With r2SCAN+rVV10, we obtain for a neutral Hf monovacancy in NiHf₄Si [P4/mcc] (supercell of 24 atoms) an average DOS within approximately ±0.4 eV of the Fermi level of 0.874 states/eV per atom. With HSE06 hybrid DFT, we obtain for a neutral Ca monovacancy (10-fold site) in AgCa₅ [C2/m] (supercell size: 36 atoms, chemical potential limit: Ag-rich) (remark: doubtful: it includes the strain energy of another functional's geometry) a formation energy of 0.9 eV. With r2SCAN+SOC, we obtain for a neutral Zr monovacancy in Zr₂Hf [P6/mmm] (supercell of 36 atoms) an average DOS within approximately ±0.4 eV of the Fermi level of 0.959 states/eV per atom. Calculations on a two-dimensional (2D) nanosheet of Bi₂SbGaTe₆ [Pm] (2-layer stack) with DFT-LDA (remark: doubtful) yield a valence band maximum below the vacuum level of 5.0 eV.